Simulation summary

We ran mTASK on KCN (space group Cc, monoclinic) and found that its median energy of the optical transitions is 14.07 eV.